{"compound": "NaLiTiF₆", "space_group": "P312", "method": "QSGW", "calculated band gap [eV]": 10.97}
{"compound": "LaAgW2O8", "space_group": "I-4", "method": "r2SCAN+rVV10", "calculated band gap [eV]": 3.29}
{"compound": "InPd₅As", "space_group": "P4/mmm", "method": "DFT-HSE06", "calculated band gap [eV]": 0.00}
{"compound": "Y5InN6", "space_group": "P2/m", "system": "+2.4% biaxial strain in the (010) plane", "method": "DFT-HSE06", "calculated band gap [eV]": 1.55}